Simulation summary

* wurtzite AlN in P63mc, Ru on Al's site, charge -2, spin 3/2, about C3v symmetry, nucleus: Al with 4 N at 1.82 to 1.91 Å, 3.27 Å from the atom with the most spin, mean of 3 alike: hybrid DFT (HSE06) (remark: the isotropic part lacks core polarization) principal ²⁷Al hyperfine value (smallest in size) 1.55 MHz, principal ²⁷Al hyperfine value (middle in size) 2.20 MHz, principal ²⁷Al hyperfine value (largest in size) 3.14 MHz